First-principles data

PBEsol run on La2PdIrGa4 (Amm2) finished: average DOS within approximately ±0.2 eV of the Fermi level = 0.700 states/eV per atom, VRH shear modulus G = 19.64 GPa, Young's modulus (Voigt–Reuss–Hill average) = 54.12 GPa, Poisson's ratio (Hill) = 0.378, vL (polycrystal) = 3.325 km s⁻¹, transverse sound velocity vt of the polycrystalline aggregate = 1.474 km s⁻¹
N12 run on Nb2PtCu (I4/mmm) finished: mean atomic volume = 15.4 A^3/atom
PBE0 run on GaBNAs (P-6m2, hexagonal), external pressure of 2 GPa (remark: doubtful) finished: calculated bandgap = 0.72 eV
PBEsol run on LiCaScF6 (P-6, hexagonal) finished: bulk modulus B0 = 94 GPa